{"formula": "β-silicon nitride", "case": "nitrogen vacancy neighboring a boron substitutional on silicon, charge -1, spin 1/2, on the N site with 3 Si at a mean 1.73 Å, about Cs symmetry, nucleus: Si with 3 N at 1.81 to 1.83 Å, with the most spin, mean of 2 alike", "xc": "PBEsol on HSE06 geometries", "remark": "this charge is never the stable one", "net spin within the atom's Voronoi cell [electrons]": 0.276}
{"formula": "α-quartz SiO2", "sg": "P3221", "case": "C on O's site next to N on O's site, charge 0, spin 1/2, about C1 symmetry, nucleus: Si with 3 O at 1.62 to 1.64 Å and 1 C at 1.86 Å, 1.86 Å from the atom with the most spin", "xc": "HSE", "net spin within the atom's Voronoi cell [electrons]": 0.021, "integrated s spin density inside the atomic PAW sphere [electrons]": -0.005, "net p-electron spin within the atom's projector augmented-wave sphere [electrons]": -0.004, "atomic d spin population ρd (PAW sphere) [electrons]": 0.009}
{"formula": "monoclinic hafnium oxide", "case": "iron at an interstitial site, charge +1, spin 3/2, about Ci symmetry, nucleus: Fe with 4 O at 2.01 to 2.04 Å and 2 Hf at 2.48 Å, part of the defect and with the most spin", "xc": "r2SCAN on HSE06 geometries", "net spin within the atom's Voronoi cell [electrons]": 2.891}
{"formula": "4H-silicon carbide", "case": "silicon vacancy neighboring a titanium substitutional on silicon, 4H polytype, charge -2, spin 1, on the hexagonal site of Si and the quasi-cubic site of Si, about Cs symmetry, nucleus: Si with 4 C at 1.83 to 1.91 Å, 1.83 Å from the atom with the most spin, mean of 2 alike, the 3rd highest in isotropic coupling's size of 3 such", "xc": "r2SCAN on HSE06 geometries", "net spin within the atom's Voronoi cell [electrons]": 0.008}
{"formula": "silicon", "case": "zirconium at an interstitial site, charge +2, spin 1, about C3v symmetry, nucleus: Si with 4 Si at 2.35 Å, 6.12 Å from the atom with the most spin, mean of 6 alike", "xc": "DD-PBE0 on HSE06 geometries", "net spin within the atom's Voronoi cell [electrons]": 0.008}
{"formula": "zinc-blende SiGe", "sg": "F-43m", "case": "B on Ge's site next to a vacancy of Si, an ordered alloy, charge 0, spin 1/2, about Cs symmetry, nucleus: Si with 4 Ge at 2.40 to 2.41 Å, 2.4 Å from the atom with the most spin, mean of 2 alike", "xc": "DD-PBE0 on HSE06 geometries", "net spin within the atom's Voronoi cell [electrons]": 0.043}
{"formula": "gallium phosphide", "case": "phosphorus–gallium divacancy, charge -1, spin 1/2, about Cs symmetry, nucleus: P with 4 Ga at 2.36 to 2.37 Å, 5.84 Å from the atom with the most spin, mean of 2 alike", "xc": "DD-PBE0 on HSE06 geometries", "remark": "this charge is never the stable one", "net spin within the atom's Voronoi cell [electrons]": 0.009}
{"formula": "rutile tin dioxide", "case": "interstitial oxygen, charge +1, spin 1/2, about C1 symmetry, nucleus: O with 1 O at 1.31 Å and 2 Sn at 2.09 to 2.34 Å, part of the defect and with the most spin, mean of 2 alike", "xc": "r2SCAN on HSE06 geometries", "net spin within the atom's Voronoi cell [electrons]": 0.438}
{"formula": "zircon-type hafnium silicate", "case": "oxygen divacancy, charge -1, spin 1/2, about C1 symmetry, nucleus: Si with 3 O at 1.68 to 1.70 Å, 2.75 Å from the atom with the most spin", "xc": "PBEsol on HSE06 geometries", "remark": "this charge is never the stable one", "net spin within the atom's Voronoi cell [electrons]": 0.097}
{"formula": "InGaZnO4", "sg": "P2/m", "case": "vacancy of Ga, Ga and Zn ordered in rows, charge -2, spin 1/2, about Cs symmetry, nucleus: Zn with 4 O at 1.95 to 2.01 Å, 1.97 Å from the atom with the most spin, mean of 2 alike", "xc": "DD-PBE0 on HSE06 geometries", "remark": "this charge is never the stable one; a lower, rearranged state exists; the state is in doubt", "net spin within the atom's Voronoi cell [electrons]": 0.007}
{"formula": "gallium nitride", "case": "titanium at an interstitial site, charge +2, spin 1, about C3v symmetry, nucleus: Ga with 4 N at 1.90 to 2.03 Å and 1 Ti at 2.65 Å, 2.65 Å from the atom with the most spin, mean of 3 alike", "xc": "DD-PBE0 on HSE06 geometries", "net spin within the atom's Voronoi cell [electrons]": 0.013}
{"formula": "HZO", "sg": "Pc, no. 7", "case": "lanthanum substitutional on hafnium, polar orthorhombic phase, Hf and Zr in alternate (001) planes, charge 0, spin 1/2, about C1 symmetry, nucleus: La with 8 O at 2.22 to 3.03 Å, part of the defect, 4.7 Å from the atom with the most spin", "xc": "r2SCAN on HSE06 geometries", "remark": "a lower, rearranged state exists; the defect's images may have set the spin's place", "net spin within the atom's Voronoi cell [electrons]": 0.011}
{"formula": "Si2N2O", "sg": "Cmc21", "case": "P on Si's site, charge -2, spin 1/2, about C1 symmetry, nucleus: Si with 3 N at 1.63 to 1.78 Å and 1 O at 1.66 Å, 3.94 Å from the atom with the most spin", "xc": "PBEsol on HSE06 geometries", "remark": "this charge is never the stable one", "net spin within the atom's Voronoi cell [electrons]": 0.012}